monoclinic Pt2NbTaSSe7 (space group Pm, No. 6) by PBEsol (remark: doubtful: it includes the strain energy of another functional's geometry) => mixing energy relative to Ta2Pt2SSe7 and Nb2Pt2SSe7 in the Pm structure 2.794 meV/atom